PBEsol on r2SCAN geometries gives one impact of a neutral 25 eV Ar atom on p(2×2)-reconstructed Si(100) (initially bare, buckled dimers) after an uptake of 10.2 Cl atoms nm⁻² (incident along the normal, aimed at a point 0.1 Å from the highest atom, which is Cl, on a line that passes 0.10 Å from Cl 1.0 Å above the top and 1.68 Å from Si at the top, slab at 0 K) (remark: not checked against measurements; a longer run might end differently; one trajectory, not a mean) an energy of the relaxed post-impact slab and all outgoing species at rest, relative to the initial slab plus the isolated projectile of 3.20 eV.